First-principles data

Q: What does PBEsol ΔSCF on r2SCAN+rVV10 geometries give for a surface Hf atom (bonded to 6 O, and to N of the adsorbate; 1.8 Å below the adsorbate-free surface's top heavy atom) beside intact adsorbed MeNH2 on hydroxylated monoclinic HfO2(-111), with 2.3 terminal OH and 2.3 bridging OH per nm² (coverage 0.76 per nm²) (remark: its lab check passed, but had no case like this; less sure for a transition metal in a compound)?
A: The core-level Hf 4f7/2 binding-energy shift (relative to the substrate's own line) is 0.08 eV.